When Ag$_{3}$Cr$_{3}$SeS$_{2}$Te$_{3}$ (Cm) is calculated with DFT (LDA), the net magnetization is 0.7 μ_B/atom.

Experiment gives CrTe (P63/mmc) a saturation moment per atom of 1.25 μB. We ran DFT-HSE06 on NiAs-type chromium(II) telluride and found that its net magnetization is 2.0 μ_B/atom.